When the iridium platinum silicide IrPtSi in P4/nmm, tetragonal is calculated with HSE, the computed band gap Eg is 0.00 eV.

When the (001) surface of TiVSi4 in C2/m (14.2 Å film) is calculated with r²SCAN+rVV10, the E_vac − EF is 4.39 eV.

We ran BEEF-vdW on a K-for-Ba substitution (site 1 of 2) in barium lanthanum telluride Ba3LaTe4 in Cmmm, orthorhombic (1 out of 12) (remark: doubtful: it includes the strain energy of another functional's geometry) and found that its substitutional energy is 0.54 eV.

We ran SevenNet-0 (machine-learned potential) on the calcium yttrium aluminum oxide CaY2AlO in P4/mmm, tetragonal and found that its G_Hill is 37.38 GPa, its Hill-averaged Young's modulus is 97.59 GPa, its stiffness matrix element C11 is 143.4 GPa, its stiffness matrix element C12 is 69.45 GPa, its stiffness matrix element C13 is 47.49 GPa and its stiffness matrix element C33 is 139.2 GPa.

We ran HSE on a (010)-oriented surface of zirconium niobium nickel phosphide ZrNbNiP in P21/m, monoclinic (thickness t = 8.9 Å) (remark: doubtful: it includes the strain energy of another functional's geometry) and found that its γ_surf is 2.45 J m⁻².

We ran r²SCAN+SOC on a (001)-oriented surface of intermetallic Ag3In2Sn2 in C2/m, monoclinic (thickness t = 9.6 Å) (remark: doubtful) and found that its near-Fermi-level density of states (DOS, window half-width ≈ 0.2 eV) is 0.368 states/eV per atom.

We ran r²SCAN on intermetallic CuInSn2 in P4/mmm, tetragonal (remark: doubtful) and found that its mean Fermi speed is 9.327 10⁵ m/s.

We ran r²SCAN on Sb substituting for Ge (next to 1 Se) in Ge4SeTe3 in Pmc21 (12.5% Sb) and found that its unit-cell parameter a is 8.274 Å, its lattice parameter b is 4.352 Å, its lattice parameter c is 12.12 Å, its average distance from the impurity site to its closest neighbour is 3.052 Å and its lattice volume change on a per-atom basis is 0.472 %.